{"formula": "gas-phase DEA channel Sn(SH)₂ + e⁻ → Sn(SH) + SH⁻", "xc": "B2GP-PLYP-D3(BJ)//ωB97X-D3(BJ)", "remark": "not checked against measurements", "thermodynamic threshold (T = 0 K) [eV]": 0.93}
{"formula": "the gas-phase ion-pair formation e⁻ + W(CO)3(PH3) → W(CO)3⁻ + PH3⁺ + e⁻", "xc": "r²SCAN-D4//ωB97X-D3(BJ)", "remark": "not checked against measurements", "thermodynamic threshold (T = 0 K) [eV]": 9.37}
{"formula": "the gas-phase dissociative electron attachment e⁻ + Mg(CF3)Cl → Mg(CF3)⁻ + Cl", "xc": "PBE0-D3(BJ)//ωB97X-D3(BJ)", "remark": "not checked against measurements", "thermodynamic threshold (T = 0 K) [eV]": 3.12}
{"formula": "gas-phase dissociative electron attachment e⁻ + MeCH=NH → CH3CNH + H⁻", "case": "parent molecule: ethanimine", "xc": "ωB97M-V//ωB97X-D3(BJ)", "remark": "not checked against measurements", "thermodynamic threshold (T = 0 K) [eV]": 3.28}